First-principles data

According to HSE06, PbCdSeTe [R3m] has a calculated band-gap energy of 0.6 eV. According to r²SCAN, Ga2NAs [R3m, rhombohedral] has a near-Fermi-level density of states (DOS, window half-width ≈ 0.2 eV) of 0.110 states/eV per atom and a ΔE (vs. Pmn21 phase) of 152.5 meV/atom.